Simulation summary

- monoclinic ordered Cd0.5Mg0.5S0.5Se0.5 (space group Cm): evGW0@r2SCAN theoretical minimum vertical band gap 3.163 eV
- monoclinic RbC2N2Br (space group C2/m): DSH theoretical minimum vertical band gap 9.520 eV
- BaZrSi2O7 (space group C2): hybrid DFT (HSE06) theoretical minimum vertical band gap 6.278 eV
- NaGaO2 (space group I-42d): HSEsol theoretical minimum vertical band gap 4.381 eV
- tetragonal CaSiAs2 (space group I-42d): DFT (PBEsol) theoretical minimum vertical band gap 1.187 eV
- trigonal LaTiTaO6 (space group P-31c): rSCAN theoretical minimum vertical band gap 4.010 eV
- CaCd2Zn2Te5 (space group R3m), +1.5% uniaxial strain along [0001], other dimensions held: RS-DDH theoretical minimum vertical band gap 1.563 eV
- InAlPAs (space group Pmm2): hybrid DFT (HSE06) theoretical minimum vertical band gap 1.892 eV